Simulation summary

crystal, method, remark, "E_ads at the step foot (vs. free atom, negative = bound) [eV]"
one adsorbed zirconium atom at a step with a triangular microfacet (B type) on the (111) surface of copper, RPBE, "the same calculation in r2SCAN+rVV10 missed its lab check on metal adatoms; the adatom is metastable, as it's lower once it enters or rearranges the surface", -4.743